DFT results

diamond (C), Cl_C defect, net charge +2, 1 unpaired e⁻, 1E20 defects/cc, free-carrier scattering omitted by r²SCAN + T-matrix and Boltzmann transport (remark: this method missed its lab check on dopants that give free carriers; leaves out scattering by the defect's spin or reorientation) -> mean phonon scattering rate at 4 THz due solely to defect-induced IFC changes 0.89 ns⁻¹, mean phonon scattering rate at 6 THz due solely to defect-induced IFC changes 6.0 ns⁻¹, mean phonon scattering rate at 8 THz due solely to defect-induced IFC changes 37 ns⁻¹, mean phonon scattering rate at 12 THz due solely to defect-induced IFC changes 190 ns⁻¹, mean phonon scattering rate at 16 THz due solely to defect-induced IFC changes 150 ns⁻¹, mean phonon scattering rate at 24 THz due solely to defect-induced IFC changes 110 ns⁻¹
3C-SiC [F-43m], Cr on Si's site, neutral, 2 unpaired electrons, 1e20 defects/cm³ by HSE06 (partly with r²SCAN force constants) + T-matrix and Boltzmann transport (remark: the same calculation in r2SCAN missed its lab check; leaves out scattering by the defect's spin or reorientation; from a small supercell, whose images affect the defect strongly) -> mean phonon scattering rate at 2 THz due solely to defect-induced IFC changes 0.060 ns⁻¹, mean phonon scattering rate at 3 THz due solely to defect-induced IFC changes 0.31 ns⁻¹, mean phonon scattering rate at 4 THz due solely to defect-induced IFC changes 1.0 ns⁻¹, mean phonon scattering rate at 6 THz due solely to defect-induced IFC changes 6.5 ns⁻¹, mean phonon scattering rate at 8 THz due solely to defect-induced IFC changes 53 ns⁻¹, mean phonon scattering rate at 12 THz due solely to defect-induced IFC changes 31 ns⁻¹
β-Ga2O3 [C2/m], F on O's site, threefold (two octahedral Ga neighbors) O site, charge +1, no free-carrier scattering, 1e20 defects/cm³ by PBEsol (partly with r²SCAN force constants) + T-matrix and Boltzmann transport (remark: the same calculation in r2SCAN missed its lab check on dopants that give free carriers; the defect's scattering is probably a little low) -> mean phonon scattering rate at 1.5 THz due solely to defect-induced IFC changes 0.62 ns⁻¹, mean phonon scattering rate at 2 THz due solely to defect-induced IFC changes 2.7 ns⁻¹, mean phonon scattering rate at 3 THz due solely to defect-induced IFC changes 18 ns⁻¹, mean phonon scattering rate at 4 THz due solely to defect-induced IFC changes 28 ns⁻¹, mean phonon scattering rate at 6 THz due solely to defect-induced IFC changes 43 ns⁻¹
As1 Ga1, Fe_Ga defect, neutral defect with 5 unpaired electrons, concentration 1 × 10²⁰ cm⁻³ by HSE06 (partly with r²SCAN force constants) + T-matrix and Boltzmann transport (remark: the same calculation in r2SCAN missed its lab check; leaves out scattering by the defect's spin or reorientation; the change in the bonds probably reaches beyond the atoms calculated) -> mean phonon scattering rate at 0.5 THz due solely to defect-induced IFC changes 0.019 ns⁻¹, mean phonon scattering rate at 1 THz due solely to defect-induced IFC changes 0.35 ns⁻¹, mean phonon scattering rate at 1.5 THz due solely to defect-induced IFC changes 2.4 ns⁻¹, mean phonon scattering rate at 2 THz due solely to defect-induced IFC changes 15 ns⁻¹, mean phonon scattering rate at 3 THz due solely to defect-induced IFC changes 17 ns⁻¹, mean phonon scattering rate at 4 THz due solely to defect-induced IFC changes 3.0 ns⁻¹
Ga1 In1 O4 Zn1 [R3m, #160], Hf_In defect, modeled as ordered, q = +1 defects at 1E20/cm³, no phonon scattering by electrons or holes by r²SCAN + T-matrix and Boltzmann transport (remark: this method missed its lab check on dopants that give free carriers; the defect's scattering is probably a little low; the real, disordered material conducts heat much less well) -> mean phonon scattering rate at 0.5 THz due solely to defect-induced IFC changes 0.0032 ns⁻¹, mean phonon scattering rate at 1 THz due solely to defect-induced IFC changes 0.052 ns⁻¹, mean phonon scattering rate at 1.5 THz due solely to defect-induced IFC changes 8.0 ns⁻¹, mean phonon scattering rate at 2 THz due solely to defect-induced IFC changes 0.94 ns⁻¹, mean phonon scattering rate at 3 THz due solely to defect-induced IFC changes 29 ns⁻¹, mean phonon scattering rate at 4 THz due solely to defect-induced IFC changes 32 ns⁻¹
zinc-blende AlAs [F-43m], F on As's site, neutral, F relaxed off the site, like an interstitial beside a vacancy, 1e20 defects/cm³ by HSE06 (partly with r²SCAN force constants) + T-matrix and Boltzmann transport (remark: the same calculation in r2SCAN missed its lab check) -> mean phonon scattering rate at 0.5 THz due solely to defect-induced IFC changes 0.049 ns⁻¹, mean phonon scattering rate at 1 THz due solely to defect-induced IFC changes 1.1 ns⁻¹, mean phonon scattering rate at 1.5 THz due solely to defect-induced IFC changes 12 ns⁻¹, mean phonon scattering rate at 2 THz due solely to defect-induced IFC changes 120 ns⁻¹, mean phonon scattering rate at 3 THz due solely to defect-induced IFC changes 79 ns⁻¹, mean phonon scattering rate at 4 THz due solely to defect-induced IFC changes 91 ns⁻¹
Si, As_i defect, q = +1, n_def = 1 × 10²⁰ cm⁻³, no scattering by free carriers by HSE06 (partly with r²SCAN force constants) + T-matrix and Boltzmann transport (remark: the same calculation in r2SCAN missed its lab check on dopants that give free carriers; from a small supercell, whose images affect the defect strongly) -> mean phonon scattering rate at 1 THz due solely to defect-induced IFC changes 0.27 ns⁻¹, mean phonon scattering rate at 1.5 THz due solely to defect-induced IFC changes 1.7 ns⁻¹, mean phonon scattering rate at 2 THz due solely to defect-induced IFC changes 8.6 ns⁻¹, mean phonon scattering rate at 3 THz due solely to defect-induced IFC changes 180 ns⁻¹, mean phonon scattering rate at 4 THz due solely to defect-induced IFC changes 130 ns⁻¹, mean phonon scattering rate at 6 THz due solely to defect-induced IFC changes 130 ns⁻¹
Al1 N1, P_Al defect, off-centre P configuration, q = -2, n_def = 1 × 10^20 cm^-3, phonon–electron scattering omitted by PBEsol (partly with r²SCAN force constants) + T-matrix and Boltzmann transport (remark: the same calculation in r2SCAN missed its lab check on dopants that give free carriers; the defect's scattering is probably a little low) -> mean phonon scattering rate at 2 THz due solely to defect-induced IFC changes 18 ns⁻¹, mean phonon scattering rate at 3 THz due solely to defect-induced IFC changes 270 ns⁻¹, mean phonon scattering rate at 4 THz due solely to defect-induced IFC changes 66 ns⁻¹, mean phonon scattering rate at 6 THz due solely to defect-induced IFC changes 190 ns⁻¹, mean phonon scattering rate at 8 THz due solely to defect-induced IFC changes 200 ns⁻¹, mean phonon scattering rate at 12 THz due solely to defect-induced IFC changes 160 ns⁻¹